Simulation summary

Compound, System, Method, Remark, Adsorption energy E_ads of the reactant (negative = exothermic) [eV], "Reaction energy after byproduct desorption, relative to the separated reactants [eV]", "Energy of the adsorbed products relative to the separated reactants, prior to desorption [eV]", Desorption energy of the gas-phase product [eV]
α-cristobalite SiO2(101) slab with 4.9 single Si–OH groups per square nanometer of surface, "reaction O-H* + B(OiPr)3 → O-B(OiPr)2* + iPrOH (first ligand exchange), 1.63 nm² cell", HSE06-D3(BJ)//r2SCAN+rVV10 with a ωB97M-V cluster correction, not checked against measurements, -1.03, -0.59, -1.24, 0.65